| Formula | Symmetry | Case | Functional | Result |
|---|---|---|---|---|
| monoclinic ordered GeBr0.5Cl1.5 | P21 | - | optB88-vdW | crystal density 3.39 g/cm^3 |
| hexagonal K6CdTe4 | P63mc | - | r2SCAN, of the electrons alone, at long wavelengths | optical birefringence 0.040; index of refraction 1.986 |
| rhombohedral NaSc4Se5 | R3m | wavelength: 633, thickness: 200 | DFT (PBEsol) | b* -12; CIELAB chroma 14; flat-surface solar absorptance 58 %; visible light transmittance of a film 200 nm thick 4 %; energy width of the hyperbolic regime 0.06 eV; variation of reflectance R with polarisation at 633 nm 0 points |
| monoclinic Pb(BF4)F | Cm | - | r2SCAN meta-GGA | magnetization M 0.00 Bohr magnetons per atom |
| tetragonal MgRhCd | I4mm | - | DFT (PBEsol) | resistivity of a square wire of width 8 nm at 300 K 21.4 μΩ-cm |
| tetragonal CaSnS2 | I41/amd | - | r2SCAN+rVV10 | crystal density 3.90 g/cm^3; formation energy ΔEcp relative to the most competing phases 62 meV per atom; atomization energy per atom 4.38 eV atom⁻¹ |
| tetragonal potassium tetraperoxotantalate (K3Ta(O2)4) | I-42m | - | r2SCAN, of the electrons alone, at long wavelengths | index of refraction 1.613; optical birefringence 0.019 |
| beta-dipotassium ditelluride | - | - | the Wannier-Mott model (on r2SCAN's masses and permittivity) | Wannier-Mott exciton binding energy 0.170 eV; exciton radius in the hydrogenic Wannier-Mott model 9.4 Å |
| tetragonal RbBaCuZrO4 | P4/nmm | - | r2SCAN meta-GGA | magnetization M 0.00 Bohr magnetons per atom |
| OsTeS | P213 | - | HSE06 hybrid DFT | theoretical lowest direct bandgap 1.12 eV |
| monoclinic RbGeCl2F | P21/m | - | r2SCAN+rVV10 | cell volume per atom 29.1 Å³ per atom |
| monoclinic Ta2MoH2 | C2/m | - | r2SCAN meta-GGA | crystal density 13.53 g/cm^3; atomization energy per atom 5.39 eV atom⁻¹; total DOS at the Fermi energy 0.25 per eV per atom |
| alpha-ZrNCl | Pmmn | - | r2SCAN+rVV10 | crystal density 3.96 g/cm^3; formation energy ΔEcp relative to the most competing phases 59 meV per atom; atomization energy per atom 6.16 eV atom⁻¹ |
| monoclinic Cs2BeSiS4 | C2 | - | r2SCAN+rVV10 | magnetization M 0.00 Bohr magnetons per atom |
| monoclinic lanthanum magnesium titanate (La2MgTiO6) | P21/m | - | r2SCAN meta-GGA | crystal density 6.03 g/cm^3; formation energy ΔEcp relative to the most competing phases 19 meV per atom; atomization energy per atom 6.68 eV atom⁻¹ |
| orthorhombic Na5AsS4F2 | Amm2 | - | G0W0@r2SCAN | smallest direct energy gap from single-shot GW with r²SCAN orbitals and eigenvalues 4.18 eV; difference between the direct and fundamental band gaps (G0W0 from r2SCAN) 0.07 eV |